an O vacancy near the interface of HfO2 on SiO2 on Si(001) (d = 2.8 Å on the amorphous HfO2 side of interface 3 (second SiO2/HfO2 interface), coordinated by 4 Hf) was studied in DFT-r2SCAN (remark: one site in one model; one charge is only metastable; the defect moves or rebonds away from this site; a nearby site is lower; a lower state of another sort isn't counted; a lower structure may be missing; the same calculation in HSE06 missed its lab check), where its +2/+1 CTL with respect to the VBM of Si equals 0.82 eV.